DFT results

MgBe2HgTe4 (P-42m) / PBEsol (remark: doubtful: the cell and its end members may not have kept one structure) / energy of mixing from Be3HgTe4 and Mg3HgTe4 in the P-43m structure: 15.72 meV/atom